Within hybrid DFT (HSE06), Ru4Ag2CuNi5 (Cm, no. 8) (Cm-type order, 44% pairs of dissimilar atoms) (remark: doubtful: it includes the strain energy of another functional's geometry) is found to have an enthalpy of formation of 0.30 eV per atom.
Within LMBJ, KGaSiS4 (I-4, no. 82) (I-4-type order, 33% pairs of dissimilar atoms) is found to have a theoretical VBM–CBM gap of 3.45 eV.